DFT results

An O atom (bonded to 1 In, 1 Ga and 2 Zn; 3.24 Å from the defect) at interstitial H (charge -1; as H on metal; nearest metals Ga at 1.6 Å, Zn at 2.0 Å, Ga at 2.6 Å, Zn at 3.1 Å and In at 3.2 Å) in a-InGaZnO₄ at a low density of 5.53 g/cm³ was studied in HSE06 on r2SCAN geometries (remark: such values missed their lab check; a learned potential made the glass; usually not the lowest form at this charge), where its C_Q (e²qQ/h) of ¹⁷O equals 1.96 MHz.